First-principles data

YAgSSe [R-3m] by r2SCAN+D3(BJ)-ATM -> calculated lowest direct bandgap 2.090 eV